Calculated properties

## Li3MnPtO6 [C2]
DFT (r2SCAN) results
formation energy: -1.65 eV atom⁻¹